First-principles data

crystal & symmetry & functional & maximum local magnetic moment [μ_B] & volume magnetization μ_0M [T] & absolute DOS spin polarization at E_F [%] & magnetic energy difference ΔE = E_other − E_FM (lowest-energy other order) [meV per magnetic atom] \\
\hline
Sc2MnOs3 & P6_3/mmc & DFT-r2SCAN & 3.05 & 0.00 & 0.00 & -68 \\